DFT results

Compound & System & Theory & Remark & Result \\
\hline
bare ruthenium(0001) & reaction AlEt3 → AlEt2* + Et* (AlEt3 = triethylaluminium) at a full inhibitor layer of aniline (bound by aniline → C6H6N* + ½ H2; 1.9 per nm²), lateral cell area 1.57 nm², under 10 Pa of gas & transition-state theory on r²SCAN+rVV10 & not checked against measurements; from a constrained structure, not a true saddle; with estimated vibrations & Arrhenius activation energy of the reaction from the adsorbed state (250 °C) 0.59 eV; log10 of the prefactor of the reaction from the adsorbed state in s⁻¹ (250 °C) 13.0; log10 of the rate constant of the reaction from the adsorbed state in s⁻¹ (250 °C) 7.4; log10 of the reverse rate constant in s⁻¹ (250 °C) -0.2; log10 of the reaction probability per collision (250 °C) 0.0 \\
amorphous SiO2 with 4.1 OH per nm² & reaction O-H* + Mo(NMe2)4 → O-Mo(NMe2)3* + HNMe2 (Mo(NMe2)4 = tetrakis(dimethylamido)molybdenum) at a full inhibitor layer of acetic acid (bound by AcOH + OH* → C2H3O2* + H2O; 3.4 per nm²), less one molecule per cell,, 1.45 nm² cell, gas at 10 Pa & transition-state theory on r²SCAN+rVV10 & not checked against measurements; from a constrained structure, not a true saddle; one patch of a glass that a learned potential made; the slab has a lower form; with estimated vibrations & Arrhenius activation energy of the reaction from the adsorbed state (250 °C) 0.16 eV; log10 of the prefactor of the reaction from the adsorbed state in s⁻¹ (250 °C) 13.1; log10 of the rate constant of the reaction from the adsorbed state in s⁻¹ (250 °C) 11.6; log10 of the reverse rate constant in s⁻¹ (250 °C) 5.2; log10 of the reaction probability per collision (250 °C) -4.2 \\
amorphous HfO2 with 6.7 OH per nm² & reaction O-H* + Hf(NMe2)4 → O-Hf(NMe2)3* + HNMe2 (Hf(NMe2)4 = tetrakis(dimethylamido)hafnium) at a full inhibitor layer of butylamine (bound by BuNH2 + OH* → C4H10N* + H2O; 4.2 per nm²), less one molecule per cell,, 1.19 nm² cell, gas at 10 Pa & transition-state theory on r²SCAN+rVV10 & not checked against measurements; from a constrained structure, not a true saddle; one patch of a glass that a learned potential made; the top may be a constrained point on the way into the layer; with estimated vibrations & Arrhenius activation energy of the reaction from the adsorbed state (250 °C) 0.60 eV; log10 of the prefactor of the reaction from the adsorbed state in s⁻¹ (250 °C) 7.5; log10 of the rate constant of the reaction from the adsorbed state in s⁻¹ (250 °C) 1.7; log10 of the reaction probability per collision (250 °C) -9.9 \\
bare tungsten(110) & reaction Mo(NtBu)2(NMe2)2 → Mo(NtBu)2(NMe2)* + NMe2* (Mo(NtBu)2(NMe2)2 = bis(tert-butylimido)bis(dimethylamido)molybdenum) at a full inhibitor layer of acetylacetone (enol) (bound by Hacac → C5H7O2* + ½ H2; 2.7 per nm²), less one molecule per cell,, lateral cell area 1.48 nm², under 10 Pa of gas & transition-state theory on optB88-vdW//r²SCAN+rVV10 & not checked against measurements; its electronic state is in doubt; with estimated vibrations & Arrhenius activation energy of the reaction from the adsorbed state (250 °C) 0.62 eV; log10 of the rate constant of the reaction from the adsorbed state in s⁻¹ (250 °C) 7.1; log10 of the forward rate per site in s⁻¹, ignoring the reverse reaction (250 °C) -8.3 \\
amorphous Si$_{3}$N$_{4}$ film surface with NH$_{2}$ and NH site densities of 4.3 and 4.3 nm⁻², respectively & reaction N-H* + Hf(NMe2)4 → N-Hf(NMe2)3* + HNMe2 (Hf(NMe2)4 = tetrakis(dimethylamido)hafnium) at a full inhibitor layer of HCOOH (bound by HCOOH + NH2* → CHO2* + NH3; 4.3 per nm²), lateral cell area 1.16 nm², under 10 Pa of gas & transition-state theory on ωB97M-V//r²SCAN+rVV10 & not checked against measurements; an unconfirmed saddle; its edge-sharing tetrahedra may be unusually reactive; one patch of a glass that a learned potential made; the slab has a lower form; with estimated vibrations & Arrhenius activation energy of the reaction from the adsorbed state (250 °C) 0.71 eV; log10 of the rate constant of the reaction from the adsorbed state in s⁻¹ (250 °C) 6.3; log10 of the reverse rate constant in s⁻¹ (250 °C) 5.9; log10 of the reaction probability per collision (250 °C) -4.9 \\
OH-terminated amorphous Al$_{2}$O$_{3}$ (7.2 OH nm⁻²) & reaction O-H* + MoO2Cl2 → O-MoO2Cl* + HCl at a full inhibitor layer of (dimethylamino)trimethylsilane (bound by SiMe3(NMe2) + H* → SiC3H9* + C2H7N; 2.7 per nm²), lateral cell area 1.11 nm², under 10 Pa of gas & transition-state theory on HSE06-D3(BJ)//r²SCAN+rVV10 & not checked against measurements; one patch of a glass that a learned potential made; the slab has a lower form; with estimated vibrations & Arrhenius activation energy of the reaction from the adsorbed state (400 °C) 0.86 eV; log10 of the rate constant of the reaction from the adsorbed state in s⁻¹ (400 °C) 5.3; log10 of the reverse rate constant in s⁻¹ (400 °C) 12.2; log10 of the reaction probability per collision (400 °C) -5.8 \\
bare Cu(111) & reaction [C6H5S]* + HfCp(NMe2)3 → NMe2* + [C6H5S]Hf(C5H5)(NMe2)2 (HfCp(NMe2)3 = (cyclopentadienyl)tris(dimethylamido)hafnium) at a full inhibitor layer of benzenethiol (bound by PhSH → C6H5S* + ½ H2; 5.4 per nm²), less one molecule per cell,, 1.48 nm² cell, gas at 10 Pa & transition-state theory on r²SCAN+rVV10 & not checked against measurements; a higher saddle may lie on the way; a surface atom is drawn up, over an unknown barrier; an inhibitor lifts off the surface, over an unknown barrier; from a constrained structure, not a true saddle; with estimated vibrations & Arrhenius activation energy of the reaction from the adsorbed state (250 °C) 2.14 eV; log10 of the prefactor of the reaction from the adsorbed state in s⁻¹ (250 °C) 12.7; log10 of the rate constant of the reaction from the adsorbed state in s⁻¹ (250 °C) -7.9; log10 of the reverse rate constant in s⁻¹ (250 °C) 12.7; log10 of the reaction probability per collision (250 °C) -28.5 \\
Ge(100)-(2×1) with two H per dimer, one on each dimer atom & reaction GeCl4 → GeCl3* + Cl*, lateral cell area 1.28 nm², under 10 Pa of gas & transition-state theory on HSE06-D3(BJ)//r²SCAN+rVV10 & r2SCAN+rVV10 missed its lab check on sticking probabilities; from a constrained structure, not a true saddle; with estimated vibrations & Arrhenius activation energy of the reaction from the adsorbed state (250 °C) 1.10 eV; log10 of the rate constant of the reaction from the adsorbed state in s⁻¹ (250 °C) 1.8; log10 of the reverse rate constant in s⁻¹ (250 °C) -1.9; log10 of the forward rate per site in s⁻¹, ignoring the reverse reaction (250 °C) -5.7 \\
bare Mo(110) & reaction MoO2Cl2 → MoOCl2* + O* at a full inhibitor layer of pivalic acid (bound by tBuCOOH → C5H9O* + O* + ½ H2; 2.6 per nm²), 1.54 nm² cell, gas at 10 Pa & transition-state theory on rev-vdW-DF2//r²SCAN+rVV10 & not checked against measurements; from a constrained structure, not a true saddle; the inhibitors move aside, over an unknown barrier; the rate leaves out the wait in a deeper state, so may be far too fast; the top may be a constrained point on the way into the layer; with estimated vibrations & Arrhenius activation energy of the reaction from the adsorbed state (400 °C) 0.45 eV; log10 of the rate constant of the reaction from the adsorbed state in s⁻¹ (400 °C) 8.8; log10 of the reverse rate constant in s⁻¹ (400 °C) -2.8; log10 of the reaction probability per collision (400 °C) -6.1 \\
bare TiSi$_{2}$(001) in the C54 phase & reaction Mo(NMe2)4 → C8H23MoN4* + H* (by C-H scission; Mo(NMe2)4 = tetrakis(dimethylamido)molybdenum), lateral cell area 1.57 nm², under 10 Pa of gas & transition-state theory on rev-vdW-DF2//r²SCAN+rVV10 & this method missed its lab check on sticking probabilities; other bonds change too; the slab has a lower form & Arrhenius activation energy of the reaction from the adsorbed state (250 °C) 0.57 eV; log10 of the rate constant of the reaction from the adsorbed state in s⁻¹ (250 °C) 6.9; log10 of the reverse rate constant in s⁻¹ (250 °C) 11.6; log10 of the reaction probability per collision (250 °C) 0.0 \\
AlN(0001) with 0.75 ML NH$_{2}$ + 0.25 ML NH$_{3}$ on the surface Al atoms & reaction N-H* + HfCpCl3 → N-Hf(C5H5)Cl2* + HCl (HfCpCl3 = trichloro(cyclopentadienyl)hafnium), lateral cell area 1.00 nm², under 10 Pa of gas & transition-state theory on r²SCAN+rVV10 & this method missed its lab check on sticking probabilities; the polar slab has an unscreened field & Arrhenius activation energy of the reaction from the adsorbed state (250 °C) 1.03 eV; log10 of the prefactor of the reaction from the adsorbed state in s⁻¹ (250 °C) 10.5; log10 of the rate constant of the reaction from the adsorbed state in s⁻¹ (250 °C) 0.6; log10 of the reaction probability per collision (250 °C) -11.7 \\
wurtzite CoO(0001) with 5.7 bridging OH per nm² (a model of native cobalt oxide) & reaction C5H7O2* + H2 → Hacac + H* at a full inhibitor layer of acetylacetone (enol) (bound by Hacac + OH* → C5H7O2* + H2O; 2.8 per nm²), lateral cell area 1.40 nm², under 10 Pa of gas & transition-state theory on rev-vdW-DF2//r²SCAN+rVV10 & r2SCAN+rVV10 missed its lab check on layers' densities and losses; a higher saddle may lie on the way; this method nearly closes the oxide's gap & Arrhenius activation energy of the reaction from the adsorbed state (250 °C) 1.14 eV; log10 of the rate constant of the reaction from the adsorbed state in s⁻¹ (250 °C) 0.8; log10 of the reverse rate constant in s⁻¹ (250 °C) 11.7; log10 of the reaction probability per collision (250 °C) -12.6 \\
model native oxide of Cu: Cu$_{2}$O(100), bridging OH coverage 5.6 per nm² & reaction O-H* + Ru(EtCp)(NC4H4) → O-Ru(EtCp)* + pyrrole (Ru(EtCp)(NC4H4) = (ethylcyclopentadienyl)(pyrrolyl)ruthenium), lateral cell area 1.43 nm², under 10 Pa of gas & transition-state theory on optB88-vdW//r²SCAN+rVV10 & r2SCAN+rVV10 missed its lab check on sticking probabilities; a higher saddle may lie on the way & Arrhenius activation energy of the reaction from the adsorbed state (250 °C) 1.27 eV; log10 of the rate constant of the reaction from the adsorbed state in s⁻¹ (250 °C) 0.5; log10 of the reverse rate constant in s⁻¹ (250 °C) 10.4; log10 of the reaction probability per collision (250 °C) -6.8 \\
OH-terminated amorphous Ta$_{2}$O$_{5}$ (4.7 OH nm⁻²) & reaction [C4H9O3P]H* + MoCl5 → [C4H9O3P]MoCl4* + HCl at a full inhibitor layer of butylphosphonic acid (bound by BuPO3H2 + OH* → PC4H10O3* + H2O; 4.7 per nm²), lateral cell area 1.27 nm², under 10 Pa of gas & transition-state theory on r²SCAN+rVV10 & not checked against measurements; an unconfirmed saddle; one patch of a glass that a learned potential made; the slab has a lower form; with estimated vibrations & Arrhenius activation energy of the reaction from the adsorbed state (400 °C) 2.37 eV; log10 of the prefactor of the reaction from the adsorbed state in s⁻¹ (400 °C) 12.8; log10 of the rate constant of the reaction from the adsorbed state in s⁻¹ (400 °C) -4.9; log10 of the reaction probability per collision (400 °C) -17.9 \\
amorphous InGaZnO4 with 6.9 OH per nm² & reaction O-H* + Hf(NMe2)4 → O-Hf(NMe2)3* + HNMe2 (Hf(NMe2)4 = tetrakis(dimethylamido)hafnium) at a full inhibitor layer of aniline (bound by aniline + OH* → C6H6N* + H2O; 4.3 per nm²), less one molecule per cell,, 1.16 nm² cell, gas at 10 Pa & transition-state theory on HSE06-D3(BJ)//r²SCAN+rVV10 & not checked against measurements; one patch of a glass that a learned potential made; the slab has a lower form; with estimated vibrations & Arrhenius activation energy of the reaction from the adsorbed state (250 °C) 1.06 eV; log10 of the rate constant of the reaction from the adsorbed state in s⁻¹ (250 °C) -1.3; log10 of the reverse rate constant in s⁻¹ (250 °C) 7.1; log10 of the reaction probability per collision (250 °C) -12.1 \\
hydroxylated m-ZrO$_{2}$($\bar{1}$11) with 4.5 bridging OH/nm² & reaction O-H* + MoO2Cl2 → O-MoO2Cl* + HCl at a full inhibitor layer of butanethiol (bound by BuSH + OH* → C4H9S* + H2O; 3.0 per nm²), less one molecule per cell,, lateral cell area 1.33 nm², under 10 Pa of gas & transition-state theory on ωB97M-V//r²SCAN+rVV10 & not checked against measurements; from a constrained structure, not a true saddle; the products lie above the transition state; with estimated vibrations & Arrhenius activation energy of the reaction from the adsorbed state (400 °C) 1.76 eV; log10 of the rate constant of the reaction from the adsorbed state in s⁻¹ (400 °C) 0.1; log10 of the reaction probability per collision (400 °C) -0.4 \\